Relaxed structures from a DFT study of Ag on Al's site in Al7BN8 (Cm)

They can include metastable forms and reference structures, such as a clean host or a free molecule. Learned potentials proposed many of the starting structures, and made any amorphous part.

A periodic cell (AgAl41B6N48, charge -4), relaxed in HSE06:
96
Lattice="9.7657 0 0.0055 4.8829 -9.1373 0.0027 -0.0177 0 -10.5579" pbc="T T T"
N 7.989 -3.028 -10.524
Al 9.862 -3.037 -10.532
Al 5.001 -0.011 -10.538
N 10.436 -7.601 -9.657
Al 12.361 -7.582 -9.718
Al 2.471 -4.592 -9.723
N 5.486 -4.552 -9.651
Al 7.376 -4.568 -9.679
N 10.356 -4.591 -9.652
N 5.112 -7.645 -9.64
N 5.491 -1.571 -9.616
Al 7.355 -1.565 -9.625
N 10.365 -1.494 -9.627
Al 2.491 -1.438 -9.629
Ag 7.386 -7.403 -9.502
Al 9.828 -7.658 -7.877
N 3.031 -4.687 -7.89
Al 4.947 -4.605 -7.875
Al 9.822 -4.568 -7.88
Al 4.942 -1.53 -7.851
Al 4.917 -7.602 -7.85
N 12.751 -7.492 -7.817
N 7.907 -4.428 -7.793
N 7.925 -1.646 -7.783
Al 9.848 -1.524 -7.85
N 3.035 -1.419 -7.761
N 8 -7.828 -7.463
N 10.549 -6.098 -7.06
B 12.202 -6.133 -7.074
Al 12.267 -9.117 -6.957
N 5.526 -6.098 -6.97
Al 7.376 -6.131 -6.974
Al 2.504 -3.089 -6.985
N 5.704 -3.06 -7.018
B 7.346 -3.051 -7.001
N 10.423 -3.058 -7.004
N 0.818 -0.002 -6.994
N 5.557 -0.033 -6.989
B 7.375 -9.125 -6.906
N 12.702 -6.096 -5.618
N 7.868 -3.029 -5.428
Al 9.907 -6.098 -5.275
Al 4.992 -3.052 -5.263
Al 9.774 -3.067 -5.279
N 2.979 -0.062 -5.315
Al 4.882 -0.002 -5.272
N 12.895 -9.094 -5.222
Al 4.806 -6.096 -5.231
N 8.019 -6.069 -5.239
N 3.12 -3.11 -5.244
Al 0.123 -0.003 -5.247
N 5.517 -7.606 -4.369
Al 7.392 -7.583 -4.354
N 10.396 -7.641 -4.374
N 5.503 -4.574 -4.376
Al 7.37 -4.577 -4.39
N 10.403 -4.554 -4.372
N 10.362 -1.567 -4.356
N 5.493 -1.511 -4.357
Al 7.378 -1.471 -4.36
Al 12.323 -7.504 -4.278
Al 2.558 -4.691 -4.288
Al 2.484 -1.614 -4.336
Al 4.875 -7.566 -2.601
Al 9.875 -7.615 -2.586
Al 4.859 -4.608 -2.607
N 7.942 -4.646 -2.601
Al 9.866 -4.57 -2.59
Al 4.923 -1.553 -2.567
Al 9.822 -1.493 -2.571
N 7.955 -7.463 -2.54
N 3.012 -1.597 -2.524
N 7.914 -1.47 -2.531
N 12.757 -7.964 -2.42
N 2.981 -4.208 -2.428
Al 12.344 -6.083 -1.923
N 10.476 -6.092 -1.767
B 7.384 -6.021 -1.751
N 5.534 -9.104 -1.737
Al 7.383 -9.075 -1.68
N 5.748 -6.077 -1.743
N 5.525 -3.076 -1.723
Al 7.371 -3.081 -1.705
B 2.455 -2.964 -1.697
N 10.557 -3.005 -1.719
B 7.327 -0.075 -1.702
N 5.695 -0.046 -1.742
N 7.976 -5.851 -0.35
N 12.868 -6.046 -0.101
N 2.967 -3.005 -0.086
N 7.837 -0.082 -0.132
Al 4.985 -6.095 -0.012
Al 9.798 -6.108 -0.046
Al 4.862 -3.047 -0.004
N 3.21 -0.108 -0.046
Al 9.738 -0.013 -0.021

A periodic cell (AgAl41B6N48), relaxed in HSE06:
96
Lattice="9.7657 0 0.0055 4.8829 -9.1373 0.0027 -0.0177 0 -10.5579" pbc="T T T"
Al 4.858 -3.026 -10.554
Al 4.881 -9.118 -10.545
N 12.863 -6.072 -10.543
N 8.026 -3.032 -10.543
Al 9.903 -3.031 -10.532
Al 5.053 -0.011 -10.542
Al 7.348 -4.509 -9.669
N 5.326 -7.578 -9.599
N 10.357 -7.573 -9.621
Al 12.278 -7.565 -9.628
Al 2.477 -4.591 -9.647
N 10.36 -4.594 -9.642
N 5.476 -4.53 -9.639
N 5.52 -1.555 -9.622
Al 7.388 -1.553 -9.64
Al 2.5 -1.458 -9.63
N 10.379 -1.478 -9.625
Ag 7.513 -7.408 -9.505
Al 4.948 -4.597 -7.858
Al 9.828 -4.581 -7.862
Al 4.952 -1.535 -7.855
Al 9.87 -7.668 -7.818
Al 4.93 -7.618 -7.813
N 12.772 -7.498 -7.762
N 3.026 -4.725 -7.797
N 7.913 -4.493 -7.826
N 7.923 -1.678 -7.791
Al 9.845 -1.547 -7.846
N 3.036 -1.429 -7.776
N 7.932 -7.881 -7.562
N 5.53 -6.101 -6.98
Al 7.36 -6.112 -6.957
N 10.58 -6.107 -7.008
B 12.212 -6.109 -6.986
Al 2.494 -3.074 -6.978
N 5.71 -3.063 -7.014
N 10.419 -3.07 -6.998
B 7.326 -3.036 -6.99
N 0.815 -0.025 -6.99
N 5.554 -0.043 -6.974
Al 7.387 -0.029 -6.964
B 2.457 -0.053 -6.917
N 12.735 -6.103 -5.393
N 7.856 -3.052 -5.423
Al 4.867 -6.101 -5.267
Al 9.895 -6.102 -5.251
N 3.132 -3.061 -5.255
Al 5.007 -3.054 -5.258
Al 9.758 -3.056 -5.283
N 2.973 -0.049 -5.344
Al 4.875 -0.026 -5.261
N 8.018 -6.101 -5.25
Al 0.127 -0.018 -5.241
N 8.019 -0.014 -5.243
N 10.377 -7.654 -4.363
Al 12.258 -7.66 -4.361
N 5.494 -7.599 -4.358
Al 7.375 -7.598 -4.364
N 5.489 -4.599 -4.363
Al 7.366 -4.598 -4.394
Al 2.493 -4.546 -4.367
N 10.38 -4.549 -4.365
Al 7.379 -1.5 -4.356
Al 2.484 -1.591 -4.338
N 10.368 -1.569 -4.343
N 5.5 -1.517 -4.346
Al 4.965 -7.622 -2.577
Al 9.84 -7.607 -2.586
N 7.922 -4.659 -2.576
Al 9.844 -4.568 -2.591
Al 4.953 -4.541 -2.585
Al 4.955 -1.53 -2.567
Al 9.85 -1.503 -2.56
N 12.814 -7.744 -2.518
N 7.924 -7.474 -2.543
N 3.041 -4.433 -2.524
N 3.035 -1.665 -2.511
N 7.934 -1.382 -2.514
N 5.701 -6.075 -1.759
B 7.341 -6.041 -1.797
N 5.56 -9.124 -1.701
Al 7.402 -9.114 -1.689
N 10.623 -9.13 -1.746
B 12.234 -9.129 -1.729
N 10.44 -6.089 -1.747
Al 12.275 -6.086 -1.715
B 2.462 -3.035 -1.714
N 5.55 -3.039 -1.708
Al 7.39 -3.03 -1.708
N 10.599 -3.043 -1.731
N 7.88 -5.95 -0.339
N 12.749 -9.129 -0.115
N 2.978 -3.044 -0.116
Al 4.996 -6.058 0.001
Al 9.797 -6.079 -0.039
N 3.247 -0.089 -0.035

A periodic cell (AgAl41B6N48, charge +1, atomic moments summing to 0.7 μB), relaxed in HSE06 with forces of up to 0.10 eV/Å left:
96
Lattice="9.7657 0 0.0055 4.8829 -9.1373 0.0027 -0.0177 0 -10.5579" pbc="T T T"
Al 5.079 -0.018 -10.551
N 12.889 -6.09 -10.528
N 8.025 -3.024 -10.541
Al 9.9 -3.031 -10.533
Al 7.35 -4.491 -9.659
N 5.446 -7.588 -9.612
N 10.275 -7.568 -9.62
Al 12.24 -7.562 -9.625
Al 2.491 -4.596 -9.636
N 10.373 -4.59 -9.64
N 5.48 -4.528 -9.636
Al 7.387 -1.553 -9.63
Al 2.466 -1.502 -9.591
N 5.511 -1.548 -9.623
N 10.364 -1.477 -9.617
Ag 7.559 -7.419 -9.506
Al 4.951 -4.59 -7.852
Al 9.833 -4.577 -7.86
Al 9.868 -7.658 -7.788
Al 4.95 -7.621 -7.803
N 12.788 -7.502 -7.789
N 3.031 -4.721 -7.791
N 7.92 -4.494 -7.827
N 7.916 -1.677 -7.786
Al 9.833 -1.55 -7.833
Al 4.953 -1.532 -7.848
N 3.035 -1.423 -7.768
N 7.925 -7.872 -7.553
N 5.535 -6.099 -6.984
N 10.592 -6.103 -7.008
B 12.222 -6.094 -6.982
Al 2.495 -3.073 -6.965
N 5.713 -3.058 -7.012
N 10.422 -3.069 -6.995
B 7.324 -3.026 -6.981
N 0.816 -0.026 -6.99
N 5.556 -0.036 -6.973
Al 7.391 -0.027 -6.963
Al 7.363 -6.092 -6.943
B 2.453 -0.054 -6.909
N 12.74 -6.1 -5.399
N 7.858 -3.047 -5.421
Al 4.871 -6.096 -5.267
Al 5.011 -3.05 -5.255
Al 9.76 -3.053 -5.279
N 2.974 -0.043 -5.344
Al 4.877 -0.023 -5.257
N 8.026 -6.093 -5.244
Al 9.903 -6.094 -5.247
N 3.137 -3.057 -5.247
Al 0.128 -0.014 -5.238
N 8.022 -0.008 -5.245
Al 12.258 -7.655 -4.365
N 5.497 -7.594 -4.359
Al 7.377 -7.589 -4.368
N 10.378 -7.65 -4.362
N 5.491 -4.596 -4.363
Al 7.369 -4.592 -4.39
Al 2.497 -4.543 -4.363
N 10.385 -4.544 -4.362
Al 7.381 -1.494 -4.358
Al 2.485 -1.587 -4.341
N 10.371 -1.564 -4.34
N 5.502 -1.513 -4.345
Al 4.957 -7.613 -2.586
Al 9.845 -7.597 -2.589
N 7.926 -4.659 -2.569
Al 9.849 -4.562 -2.592
Al 4.955 -4.535 -2.588
Al 4.964 -1.531 -2.571
Al 9.842 -1.505 -2.564
N 12.809 -7.741 -2.517
N 7.925 -7.467 -2.537
N 3.042 -4.426 -2.513
N 3.04 -1.656 -2.498
N 7.929 -1.372 -2.509
N 5.704 -6.072 -1.765
B 7.341 -6.035 -1.802
N 5.545 -9.119 -1.706
Al 7.373 -9.107 -1.739
N 10.618 -9.125 -1.745
B 12.236 -9.122 -1.738
N 10.447 -6.083 -1.741
Al 12.285 -6.084 -1.71
B 2.46 -3.033 -1.71
N 5.552 -3.037 -1.705
Al 7.391 -3.027 -1.708
N 10.601 -3.037 -1.727
N 7.874 -5.941 -0.332
N 12.74 -9.113 -0.099
N 2.981 -3.037 -0.11
N 3.226 -0.148 -0.063
Al 4.893 -9.133 0.002
Al 5.026 -6.047 -0.011
Al 9.79 -6.046 -0.05
Al 4.881 -3.028 0.004

A periodic cell (AgAl41B6N48, charge +4), relaxed in DD-RSH-CAM with forces of up to 0.25 eV/Å left:
96
Lattice="9.7657 0 0.0055 4.8829 -9.1373 0.0027 -0.0177 0 -10.5579" pbc="T T T"
Al 10.083 -6.126 -10.457
N 8.001 -3.106 -10.527
Al 9.886 -3.078 -10.536
Ag 7.213 -7.518 -10.18
N 5.218 -7.689 -9.693
N 10.541 -7.677 -9.662
Al 12.4 -7.651 -9.682
Al 2.524 -4.586 -9.614
N 5.497 -4.58 -9.641
N 10.417 -4.569 -9.578
N 5.468 -1.581 -9.624
Al 7.355 -1.561 -9.647
Al 2.427 -1.526 -9.619
N 10.337 -1.521 -9.633
Al 7.307 -4.333 -9.401
N 8.34 -6.098 -9.346
N 8.437 -6.674 -8.254
Al 10.206 -7.543 -7.889
Al 9.783 -1.558 -7.864
Al 4.956 -7.642 -7.827
N 12.801 -7.497 -7.783
N 3.06 -4.705 -7.784
Al 4.936 -4.575 -7.844
Al 9.86 -4.491 -7.801
N 7.887 -1.598 -7.792
Al 4.938 -1.496 -7.845
N 2.986 -1.4 -7.751
N 7.915 -4.198 -7.656
N 10.382 -9.099 -7.002
N 5.578 -6.115 -7.03
N 10.656 -6.013 -6.974
B 12.26 -6.038 -6.956
N 5.68 -3.022 -7.009
N 10.433 -3.006 -6.956
N 0.849 -0.058 -6.996
Al 7.365 -0.006 -6.956
Al 7.35 -5.789 -6.907
Al 2.49 -3.108 -6.948
B 7.332 -2.946 -6.943
B 2.293 -0.447 -6.782
N 2.938 -0.084 -5.452
N 12.748 -6.097 -5.407
N 7.841 -3.002 -5.365
Al 4.866 -6.105 -5.288
N 8.011 -6.101 -5.273
Al 4.99 -3.05 -5.257
Al 9.739 -3.042 -5.252
Al 4.862 -0.02 -5.287
Al 9.892 -6.095 -5.245
N 3.121 -3.081 -5.245
Al 0.072 -0.031 -5.228
N 7.983 -0.009 -5.242
Al 7.328 -7.625 -4.486
N 10.334 -7.651 -4.365
Al 12.226 -7.655 -4.377
N 5.475 -7.609 -4.386
Al 2.467 -4.558 -4.367
N 5.493 -4.609 -4.38
Al 7.362 -4.57 -4.402
N 5.459 -1.504 -4.363
N 10.35 -4.556 -4.342
Al 2.463 -1.639 -4.334
N 10.365 -1.559 -4.343
Al 7.335 -1.485 -4.339
Al 4.903 -7.689 -2.621
Al 9.827 -7.624 -2.589
N 7.864 -7.476 -2.579
Al 9.825 -4.616 -2.574
Al 4.908 -4.539 -2.623
Al 4.943 -1.565 -2.589
Al 9.799 -1.562 -2.588
N 12.771 -7.766 -2.531
N 7.872 -4.792 -2.545
N 3.006 -4.466 -2.52
N 3.025 -1.716 -2.531
N 7.888 -1.44 -2.509
B 7.195 -6.124 -2.243
N 5.741 -6.123 -1.803
Al 2.449 -0.085 -1.802
N 0.635 -0.039 -1.755
N 5.687 -0.025 -1.765
N 10.371 -6.121 -1.678
Al 12.24 -6.119 -1.74
B 2.432 -3.084 -1.729
N 5.521 -3.079 -1.718
Al 7.344 -3.09 -1.69
N 10.564 -3.083 -1.73
B 7.316 -0.056 -1.744
N 7.843 -0.075 -0.179
N 2.975 -3.058 -0.117
N 3.177 -0.172 -0.095
Al 9.703 -0.109 -0.07
N 12.875 -6.077 -0.004
Al 4.952 -6.047 -0.049
Al 4.863 -3.049 -0.012
Al 5.105 -0.035 0.002

A periodic cell (AgAl41B6N48, charge +3, atomic moments summing to 0.7 μB), relaxed in DD-RSH-CAM:
96
Lattice="9.7657 0 0.0055 4.8829 -9.1373 0.0027 -0.0177 0 -10.5579" pbc="T T T"
Al 10.02 -6.147 -10.463
N 8.005 -3.115 -10.542
Al 9.884 -3.085 -10.546
N 5.092 -7.692 -9.653
N 10.588 -7.675 -9.684
Al 12.462 -7.637 -9.697
Al 2.445 -1.575 -9.666
Al 7.362 -1.58 -9.657
Al 2.521 -4.608 -9.637
N 5.515 -4.592 -9.649
N 10.417 -4.574 -9.593
N 5.483 -1.596 -9.629
N 10.351 -1.529 -9.648
N 8.34 -6.092 -9.463
Al 7.337 -4.395 -9.44
Ag 7.159 -7.988 -9.305
N 8.456 -6.658 -8.314
Al 10.207 -7.511 -7.924
Al 4.948 -4.565 -7.86
Al 4.944 -1.486 -7.859
Al 9.786 -1.55 -7.879
Al 4.866 -7.602 -7.819
N 3.066 -4.696 -7.795
Al 9.85 -4.487 -7.822
N 7.891 -1.578 -7.801
N 2.981 -1.387 -7.767
N 12.745 -7.465 -7.745
N 7.907 -4.187 -7.679
N 10.363 -9.078 -7.019
Al 12.226 -9.128 -6.958
N 5.572 -6.104 -7.027
N 10.65 -5.992 -6.975
B 12.242 -6.037 -6.953
Al 7.365 -5.801 -6.957
Al 2.486 -3.108 -6.958
N 5.676 -3.007 -7.011
N 10.429 -2.999 -6.966
B 7.331 -2.947 -6.958
N 0.84 -0.047 -6.999
B 2.283 -0.443 -6.78
N 2.932 -0.076 -5.456
N 12.747 -6.082 -5.398
N 7.84 -2.994 -5.375
Al 4.866 -6.091 -5.289
N 8.006 -6.097 -5.302
Al 9.886 -6.084 -5.258
N 3.114 -3.067 -5.251
Al 4.986 -3.041 -5.262
Al 9.737 -3.033 -5.26
Al 4.858 -0.009 -5.3
Al 0.064 -0.02 -5.229
N 7.975 0 -5.248
Al 7.326 -7.612 -4.49
N 5.472 -7.601 -4.391
N 10.331 -7.641 -4.375
Al 12.225 -7.643 -4.376
N 5.492 -4.596 -4.382
Al 7.361 -4.568 -4.421
Al 2.465 -4.548 -4.368
N 5.455 -1.493 -4.37
N 10.345 -4.546 -4.348
Al 2.463 -1.625 -4.327
Al 7.334 -1.481 -4.346
N 10.365 -1.549 -4.344
Al 4.906 -7.672 -2.617
Al 9.827 -7.616 -2.595
N 7.866 -7.463 -2.6
N 7.872 -4.785 -2.561
Al 9.823 -4.612 -2.579
Al 4.914 -4.545 -2.616
Al 4.936 -1.555 -2.591
Al 9.812 -1.545 -2.581
N 12.776 -7.756 -2.539
N 3.008 -4.453 -2.532
N 3.019 -1.681 -2.522
N 7.899 -1.44 -2.525
B 7.194 -6.124 -2.242
N 5.746 -6.119 -1.812
B 7.322 -0.059 -1.751
Al 2.457 -0.015 -1.771
N 5.698 -0.021 -1.787
N 10.371 -6.115 -1.686
Al 12.24 -6.108 -1.732
B 2.439 -3.08 -1.734
N 5.525 -3.071 -1.728
Al 7.349 -3.087 -1.703
N 10.57 -3.076 -1.737
N 0.642 -0.019 -1.743
N 7.835 -0.096 -0.202
N 2.987 -3.079 -0.136
N 3.26 -0.203 -0.119
Al 9.702 -0.086 -0.056
Al 5.002 -6.105 -0.024
N 12.899 -6.062 -0.027
Al 4.882 -3.071 -0.014
Al 5.159 -0.038 -0.008

A periodic cell (AgAl41B6N48, charge +2), relaxed in DD-RSH-CAM:
96
Lattice="9.7657 0 0.0055 4.8829 -9.1373 0.0027 -0.0177 0 -10.5579" pbc="T T T"
N 8.013 -3.112 -10.539
Al 9.898 -3.074 -10.538
Al 10.053 -6.157 -10.446
Ag 7.087 -7.832 -9.652
N 10.631 -7.684 -9.675
Al 12.525 -7.629 -9.682
Al 7.362 -1.571 -9.659
Al 2.491 -1.509 -9.7
N 4.956 -7.673 -9.63
Al 2.515 -4.587 -9.638
N 5.518 -4.589 -9.647
N 10.418 -4.565 -9.586
N 5.497 -1.601 -9.615
N 10.373 -1.519 -9.648
N 8.363 -6.076 -9.462
Al 7.347 -4.395 -9.44
N 8.422 -6.68 -8.331
Al 10.178 -7.527 -7.936
Al 4.945 -4.566 -7.859
Al 4.939 -1.488 -7.856
Al 9.801 -1.546 -7.885
Al 4.885 -7.603 -7.81
N 3.065 -4.695 -7.797
Al 9.848 -4.496 -7.82
N 7.9 -1.573 -7.796
N 2.985 -1.398 -7.756
N 12.751 -7.454 -7.698
N 7.903 -4.191 -7.673
N 10.362 -9.084 -7.011
N 5.567 -6.097 -7.013
B 12.241 -6.072 -6.952
N 10.639 -6.009 -6.978
Al 7.361 -5.817 -6.969
Al 2.487 -3.106 -6.968
N 5.678 -3.009 -7.004
N 10.426 -3.005 -6.965
B 7.331 -2.949 -6.955
N 0.844 -0.048 -6.994
Al 12.225 -9.122 -6.949
B 2.29 -0.445 -6.788
N 2.934 -0.079 -5.453
N 12.741 -6.086 -5.383
N 7.841 -2.999 -5.371
Al 4.861 -6.093 -5.282
N 8.004 -6.103 -5.307
Al 9.886 -6.093 -5.259
N 3.111 -3.074 -5.255
Al 4.983 -3.043 -5.258
Al 9.737 -3.036 -5.261
Al 4.858 -0.013 -5.293
Al 0.065 -0.025 -5.231
N 7.974 -0.007 -5.236
Al 7.328 -7.618 -4.483
N 5.471 -7.606 -4.388
N 10.333 -7.645 -4.366
Al 12.227 -7.647 -4.364
Al 2.462 -4.551 -4.368
N 5.492 -4.599 -4.376
Al 7.361 -4.575 -4.422
N 5.455 -1.499 -4.362
N 10.34 -4.551 -4.347
Al 2.462 -1.629 -4.33
N 10.362 -1.553 -4.345
Al 7.333 -1.488 -4.338
Al 4.916 -7.682 -2.608
Al 9.822 -7.625 -2.583
N 7.865 -7.465 -2.608
N 7.869 -4.789 -2.56
Al 9.82 -4.616 -2.573
Al 4.912 -4.549 -2.61
Al 4.93 -1.555 -2.578
Al 9.819 -1.547 -2.576
N 12.784 -7.755 -2.534
N 3.009 -4.458 -2.538
N 3.016 -1.702 -2.544
N 7.905 -1.453 -2.526
B 7.194 -6.133 -2.239
N 5.743 -6.122 -1.802
N 5.712 -0.025 -1.781
N 10.365 -6.118 -1.683
Al 12.234 -6.109 -1.738
B 2.447 -3.079 -1.732
N 5.527 -3.075 -1.722
Al 7.352 -3.088 -1.697
N 10.571 -3.082 -1.736
B 7.318 -0.063 -1.732
N 0.659 -0.026 -1.74
Al 2.491 -0.048 -1.724
N 7.848 -0.106 -0.211
N 2.986 -3.082 -0.135
N 3.295 -0.183 -0.117
Al 9.709 -0.082 -0.051
Al 4.963 -6.09 -0.013
N 12.866 -6.036 -0.036
Al 4.875 -3.058 -0.007
Al 5.109 -0.038 0.003

A periodic cell (AgAl41B6N48, charge +1, atomic moments summing to 2.2 μB), relaxed in DD-RSH-CAM:
96
Lattice="9.7657 0 0.0055 4.8829 -9.1373 0.0027 -0.0177 0 -10.5579" pbc="T T T"
Al 4.863 -3.037 -10.554
N 12.867 -6.08 -10.539
N 8.019 -3.025 -10.534
Al 9.894 -3.045 -10.532
Al 5.09 -0.021 -10.549
N 5.287 -7.63 -9.632
Ag 7.427 -7.585 -9.589
N 10.337 -7.588 -9.622
Al 12.271 -7.577 -9.636
Al 2.486 -4.599 -9.636
N 10.375 -4.59 -9.626
N 5.483 -4.542 -9.634
Al 7.347 -4.474 -9.627
N 5.506 -1.559 -9.618
Al 7.377 -1.554 -9.63
Al 2.466 -1.519 -9.613
N 10.365 -1.492 -9.627
Al 4.948 -4.587 -7.852
Al 9.837 -4.562 -7.851
Al 4.922 -7.612 -7.813
Al 9.919 -7.637 -7.808
N 12.774 -7.493 -7.776
N 3.034 -4.708 -7.792
N 7.922 -4.461 -7.806
N 7.922 -1.663 -7.788
Al 4.956 -1.521 -7.846
Al 9.838 -1.541 -7.843
N 3.034 -1.401 -7.777
N 8 -7.811 -7.458
N 5.54 -6.098 -6.99
N 10.598 -6.084 -6.999
B 12.221 -6.085 -6.976
Al 2.496 -3.061 -6.969
N 5.713 -3.053 -7.011
N 10.426 -3.053 -6.993
B 7.33 -3.022 -6.981
N 0.829 -0.009 -6.998
N 5.561 -0.028 -6.973
Al 7.39 -0.021 -6.959
Al 7.363 -6.049 -6.931
B 2.453 -0.052 -6.916
N 12.747 -6.093 -5.395
N 7.863 -3.039 -5.414
N 2.981 -0.029 -5.351
Al 4.876 -6.092 -5.267
N 3.14 -3.054 -5.254
Al 5.014 -3.045 -5.255
Al 9.763 -3.049 -5.279
Al 4.885 -0.013 -5.26
N 8.023 -6.079 -5.231
Al 9.901 -6.089 -5.243
Al 0.132 -0.006 -5.24
N 8.026 -0.002 -5.244
Al 12.261 -7.65 -4.363
N 5.5 -7.59 -4.354
Al 7.376 -7.578 -4.363
N 10.38 -7.642 -4.357
N 5.495 -4.591 -4.359
Al 7.371 -4.579 -4.378
Al 2.497 -4.537 -4.366
N 10.386 -4.54 -4.357
Al 7.38 -1.488 -4.36
Al 2.488 -1.587 -4.35
N 10.377 -1.557 -4.348
N 5.503 -1.506 -4.348
Al 4.958 -7.622 -2.58
Al 9.846 -7.599 -2.583
N 7.928 -4.66 -2.555
Al 9.853 -4.57 -2.585
Al 4.958 -4.54 -2.584
Al 4.96 -1.536 -2.576
Al 9.843 -1.513 -2.574
N 12.812 -7.744 -2.516
N 7.922 -7.468 -2.523
N 3.045 -4.431 -2.519
N 3.041 -1.665 -2.519
N 7.929 -1.385 -2.516
N 10.612 -9.132 -1.752
B 7.338 -6.043 -1.798
N 5.545 -9.133 -1.713
Al 7.372 -9.133 -1.747
B 12.229 -9.135 -1.74
N 5.714 -6.079 -1.748
N 10.446 -6.089 -1.734
Al 12.278 -6.087 -1.716
B 2.459 -3.045 -1.717
N 5.55 -3.04 -1.706
Al 7.387 -3.027 -1.7
N 10.6 -3.043 -1.727
N 7.942 -5.845 -0.333
N 2.984 -3.053 -0.116
N 3.24 -0.185 -0.087
N 7.84 -0.002 -0.124
Al 4.991 -6.06 -0.002
Al 9.833 -6.072 -0.018
Al 9.737 -0.025 -0.013

A periodic cell (AgAl41B6N48, atomic moments summing to 1.5 μB), relaxed in DD-RSH-CAM with forces of up to 0.13 eV/Å left:
96
Lattice="9.7657 0 0.0055 4.8829 -9.1373 0.0027 -0.0177 0 -10.5579" pbc="T T T"
N 12.877 -6.082 -10.541
N 8.018 -3.02 -10.543
Al 9.89 -3.047 -10.533
Al 5.082 -0.01 -10.546
Al 7.365 -4.515 -9.675
N 5.278 -7.631 -9.632
N 10.345 -7.582 -9.625
Al 12.259 -7.572 -9.636
Al 2.48 -4.604 -9.643
N 10.368 -4.597 -9.637
N 5.486 -4.541 -9.642
N 5.504 -1.556 -9.627
Al 7.376 -1.558 -9.637
Al 2.471 -1.505 -9.603
N 10.368 -1.492 -9.627
Ag 7.478 -7.477 -9.535
Al 4.958 -4.597 -7.861
Al 9.831 -4.575 -7.86
Al 4.955 -1.53 -7.852
Al 9.846 -7.66 -7.812
Al 4.937 -7.622 -7.811
N 12.781 -7.496 -7.778
N 3.035 -4.718 -7.798
N 7.916 -4.473 -7.816
N 7.923 -1.667 -7.796
Al 9.84 -1.543 -7.842
N 3.042 -1.422 -7.777
N 7.965 -7.842 -7.519
N 5.543 -6.104 -6.991
Al 7.38 -6.115 -6.953
N 10.589 -6.102 -7.01
B 12.215 -6.103 -6.989
Al 2.498 -3.069 -6.976
N 5.711 -3.062 -7.018
N 10.425 -3.064 -6.998
B 7.334 -3.048 -6.997
N 0.823 -0.018 -6.991
N 5.559 -0.038 -6.977
Al 7.386 -0.023 -6.968
B 2.472 -0.013 -6.912
N 12.745 -6.102 -5.399
N 7.861 -3.046 -5.426
Al 4.876 -6.098 -5.276
Al 9.891 -6.097 -5.255
N 3.135 -3.061 -5.254
Al 5.009 -3.052 -5.263
Al 9.76 -3.058 -5.284
N 2.974 -0.049 -5.329
Al 4.872 -0.02 -5.267
N 8.017 -6.083 -5.236
Al 0.131 -0.014 -5.243
N 8.022 -0.009 -5.248
Al 12.257 -7.656 -4.369
N 5.497 -7.595 -4.359
Al 7.379 -7.586 -4.366
N 10.378 -7.649 -4.365
N 5.489 -4.595 -4.367
Al 7.367 -4.587 -4.392
Al 2.496 -4.547 -4.37
N 10.387 -4.549 -4.364
N 5.501 -1.515 -4.351
Al 7.378 -1.496 -4.368
Al 2.485 -1.591 -4.346
N 10.37 -1.568 -4.346
Al 4.96 -7.616 -2.584
Al 9.842 -7.6 -2.59
N 7.922 -4.646 -2.583
Al 9.841 -4.572 -2.592
Al 4.955 -4.542 -2.59
Al 4.958 -1.536 -2.577
Al 9.84 -1.514 -2.574
N 12.81 -7.743 -2.522
N 7.927 -7.472 -2.536
N 3.042 -4.434 -2.522
N 3.036 -1.666 -2.511
N 7.926 -1.382 -2.521
N 10.61 -9.133 -1.752
N 5.706 -6.073 -1.761
B 7.354 -6.023 -1.773
N 5.544 -9.131 -1.717
Al 7.374 -9.115 -1.743
B 12.228 -9.134 -1.737
N 10.443 -6.089 -1.741
Al 12.274 -6.088 -1.712
B 2.459 -3.04 -1.715
N 5.549 -3.041 -1.711
Al 7.389 -3.032 -1.709
N 10.598 -3.044 -1.73
N 7.905 -5.907 -0.329
N 2.984 -3.048 -0.116
N 3.232 -0.168 -0.08
N 7.845 0 -0.128
Al 5.011 -6.061 -0.011
Al 9.771 -6.075 -0.035
Al 4.883 -3.039 0.001
Al 9.743 -0.026 -0.014
